r²SCAN-D4//ωB97X-D3(BJ) predicts that the gas-phase electron-impact dissociative ionization e + WCl2Br2 → WClBr2⁺ + Cl + 2e (remark: not checked against measurements; a ground state's spin is unsure) has a thermochemical threshold energy at 0 K of 11.93 eV.
ωB97M-V//ωB97X-D3(BJ) predicts that the gas-phase reaction e + SiHClI2 → SiClI2 + H⁺ + 2e (remark: not checked against measurements) has a thermochemical threshold energy at 0 K of 17.11 eV.
r²SCAN+rVV10 gives the etch step (*O)3Si(OCH3) + HF(g) + H2O(g) → (*O)3SiF + CH3OH(g) + H2O(g) (HF replacing OCH3, with H2O as the proton's relay) on α-cristobalite SiO2(101) with 4.9 single silanols per nm² (1.63 nm² cell) a change in the cell's outward dipole (after the step, with any gaseous product gone, from the surface before the step) of -0.12 e Å.
DLPNO-CCSD(T)/CBS//B3LYP-D4 plus ωB97M-V/SMD solvation predicts that the aqueous cleavage of the Si-As bond of SiH2(OH)-AsH2 (a cluster model of arsenic-doped silicon) by HF (3 further explicit waters, etchant at 1 mol/L, associative path) (remark: this method missed its lab check; the change with temperature is unreliable) has a log10 of the Eyring rate per bond in s⁻¹ (80 °C, 1 mol/L of etchant) of 0.9.
scalar-relativistic LDA predicts that an isolated system of two neutral barium atoms (lowest electronic state found, spin-unrestricted) (remark: unlike r2SCAN's) has a net number of unpaired spins (1.4 Å apart) of 4, a net number of unpaired spins (1.5 Å apart) of 2 and a net number of unpaired spins (1.6 Å apart) of 2.
LC-ωPBE-D3(BJ)/SMD//B3LYP-D4 predicts that the aqueous reaction of water with the SiGe model cluster Ge(OH)2F-SiH3 that breaks the Ge–Si bond (3 further explicit waters, in pure water, associative path) (remark: this method missed its lab check) has a Gibbs energy of the reactant complex relative to the separated reactants (25 °C) of 16.0 kJ/mol, a Gibbs energy of the first transition state relative to the separated reactants (Ge-O forms and 2 H transfers, 25 °C) of 53.9 kJ/mol, a Gibbs energy of the first intermediate relative to the separated reactants (adduct, 25 °C) of 54.9 kJ/mol, a Gibbs energy of the second intermediate relative to the separated reactants (with the bond broken and a new group on the center, 25 °C) of 188.2 kJ/mol, a Gibbs energy of the third transition state relative to the separated reactants (2 H transfers, 25 °C) of 194.3 kJ/mol and a Gibbs energy of the product complex relative to the separated reactants (25 °C) of 11.2 kJ/mol.
r²SCAN molecular dynamics gives the recoil ejection of Si from the surface of Si(100)-(2×1) with H-saturated dimers (1 H on each dimer Si) (kick along the outward normal to the Si atom, which has 4 Si-Si bonds to the surface and lies 2.61 Å below the highest atom, 1.18 nm² cell at 0 K, one trajectory after a recoil of 12.36 eV) a rise of the Si (at 5.97 fs) of 0.54 Å, a rise of the Si (at 12.64 fs) of 1.07 Å, a rise of the Si (at 18.95 fs) of 1.51 Å, a rise of the Si (at 27.7 fs) of 2.06 Å, a rise of the Si (at 36.4 fs) of 2.57 Å and a rise of the Si (at 46.03 fs) of 3.08 Å.
DFT (PBEsol) gives the fcc Rh(111) / 7.1 Cl atoms per nm² / fcc Rh(111) junction (listed from the bottom up, close-packed rows parallel, the two leads twinned) (remark: the same calculation in r2SCAN missed its lab check; an idealized interface) a work of separation (at the weakest cut) of 1.85 J/m².
r2SCAN meta-GGA predicts that an O atom (bonded to 2 Ga and 1 Zn at 1.82 to 1.94 Å) in amorphous InGaZnO4 of low density (5.53 g/cm³) (defect-free, quenched sample 8) (remark: such values missed their lab check; a learned potential made the glass) has a quadrupole coupling C_Q of ¹⁷O of 5.21 MHz and a field-gradient asymmetry η of 0.75.
PBEsol + Landauer transport gives Zn at the Σ17 (410)[001] symmetric tilt grain boundary in fcc Cu (substituting for Cu, 3.79 solute atoms per nm²) (remark: the same calculation in r2SCAN missed its lab check on pure metals' clean boundaries; may not be converged) a specific resistance added to the clean boundary's of -0.014 fΩ m², a specific resistance of 0.114 fΩ m², a mean electron reflection probability of 11.5 % and a Landauer conductance per area of 1.009 ×10¹⁵ S/m².
PBEsol (partly with r²SCAN force constants) + T-matrix and Boltzmann transport gives Ge on Zn's site in wurtzite ZnO in P63mc (charge +2, no free-carrier scattering, 1e20 defects/cm³) (remark: the same calculation in r2SCAN missed its lab check on dopants that give free carriers; the defect's scattering is probably a little low) a mean phonon-defect scattering rate (1.5 THz) of 1.3 ns⁻¹, a mean phonon-defect scattering rate (2 THz) of 4.6 ns⁻¹, a mean phonon-defect scattering rate (3 THz) of 40 ns⁻¹ and a mean phonon-defect scattering rate (4 THz) of 44 ns⁻¹.
r²SCAN + one-dimensional multiphonon theory with HSE06 coupling predicts that B at the C position (B_{C}) in 4H-SiC (on the quasi-cubic site of C, net spin 1 μB at charge 0 and 0 μB at charge -1) (remark: from an extrapolated curve; near or past the s-wave limit, so it only shows fast capture; such values missed their lab check badly, and real capture can be far faster) has a direct multiphonon capture cross-section at 300 K (hole capture at charge -1) of 4.3e-13 cm².
r²SCAN+rVV10 gives S-substitutional H in freestanding ML 2H-WS2 (remark: not checked against measurements) a formation energy when neutral (from H2 gas and α-S) of 2.92 eV.
r2SCAN meta-GGA gives the V_O+H complex in a-InGaO with In:Ga = 1:2 (charge -1, with H bonded to Ga at 1.70 Å, In at 2.00 Å, and 2.35 Å from the nearest O) (remark: a learned potential made the glass; this method's wavenumbers just missed their lab check) a highest harmonic wavenumber of H of 1538 cm-1 and a Bader charge of H of -0.50 e.
DFT (PBEsol) predicts that a Mg interstitial (Mg_{i}) in C in Fd-3m (neutral) (remark: from a small supercell, whose images affect the defect strongly) has a distance from Mg to C (the nearest C) of 1.72 Å, a stretching force constant between Mg and C (the nearest C) of 31.9 eV/Å², a distance from Mg to C (the 2nd nearest C) of 1.74 Å, a stretching force constant between Mg and C (the 2nd nearest C) of 30.7 eV/Å², a distance from Mg to C (the 3rd nearest C) of 1.81 Å and a stretching force constant between Mg and C (the 3rd nearest C) of 23.6 eV/Å².
r2SCAN meta-GGA predicts that CrB-type ZrSi (remark: not checked against measurements) has a ballistic conductance per area (across the (001) plane) of 0.347 ×10¹⁵ S/m², a ballistic conductance per area (across the (100) plane) of 0.307 ×10¹⁵ S/m², a ballistic conductance per area (across the (010) plane) of 0.299 ×10¹⁵ S/m², a ballistic conductance per area (across the (110) plane) of 0.312 ×10¹⁵ S/m², a ballistic conductance per area (across the (101) plane) of 0.305 ×10¹⁵ S/m² and a ballistic conductance per area (across the (011) plane) of 0.349 ×10¹⁵ S/m².
r²SCAN+rVV10 predicts that tetragonal (P42/nmc) Hf0.5Zr0.5O2 with Ti on 37.5% of the cation sites (stress-free, one quasi-random Ti12Hf10Zr10O64 cell) (remark: the tetragonal cell is distorted, and is tetragonal only on average) has an effective coordination number of O of 2.8 and a mean bond length of O of 2.038 Å.
PBE0-D3(BJ)//ωB97X-D3(BJ) gives the gas-phase dissociative electron attachment e⁻ + ZrCl2(NEt2) → ZrCl2⁻ + NEt2 (remark: not checked against measurements) a thermochemical threshold energy at 0 K of 2.73 eV.
PW6B95-D3(BJ)//ωB97X-D3(BJ) gives the prereactive complex in the gas-phase abstraction reaction of CoCl2 with CH3 forming CoCl and CH3Cl (triplet) (remark: not checked against measurements; spin-contaminated) an enthalpy at 298 K relative to the separated reactants of -104.0 kJ/mol.
PBEsol on rescaled r²SCAN geometries gives a free-standing 0.94 nm diameter [2-1-10] nanowire of Ru in P6_3/mmc (14 atoms per repeat) (remark: functionals differ widely on its moments; its moments gain little, and may vanish with more k-points) a largest atomic magnetic moment of 0.00 μB.
PBEsol with a finer k-mesh on r²SCAN+rVV10 geometries predicts that the short-circuited Ag/BaTiO3/Ag heterostructure (tetragonal P4mm film, all layers (001)-oriented) (17 cation planes thick, ending in BaO, fcc Ag strained to fit the film, abrupt single-domain model) (remark: the same calculation in r2SCAN+rVV10 missed its lab check; sensitive to the k-mesh; includes any change in the interface's bonding) has a change in the electron barrier on polarization switching (pointing away from the electrode minus toward it) of 0.68 eV.
HSE06 on r²SCAN geometries predicts that a Zn atom (bonded to 4 O at 1.90 to 2.42 Å) in amorphous 5:1:6 indium-gallium-zinc oxide (defect-free, quenched sample 3) (remark: such values missed their lab check; a learned potential made the glass) has a quadrupole coupling C_Q of ⁶⁷Zn of 43.3 MHz.
transition-state theory on HSE06-D3(BJ)//r²SCAN+rVV10 predicts that MoCl5 adsorbed on a full inhibitor layer of octylphosphonic acid (bound by OctPO3H2 + NH2* → PC8H18O3* + NH3; 4.3 per nm²), less one molecule per cell, on amorphous Si3N4 with 4.3 NH2 and 4.3 NH per nm² (1.16 nm² cell) (remark: not checked against measurements; one patch of a glass that a learned potential made; the reference layer relaxed to a lower form; the slab has a lower form; with estimated vibrations) has a log10 of the rate constant of molecular desorption in s⁻¹ (250 °C) of 11.5 and a log10 of the rate constant of molecular desorption in s⁻¹ (400 °C) of 12.7.
r2SCAN meta-GGA predicts that the hcp Ti(0001) / bcc Mo(110) junction (listed from the bottom up, matched at 14:15 surface cells, strained by up to 0.7%, close-packed rows parallel) (remark: an idealized interface) has an interlayer spacing (between the lower Ti and the upper Mo) of 2.24 Å and a shortest Ti-Mo distance (between the lower Ti and the upper Mo) of 2.66 Å.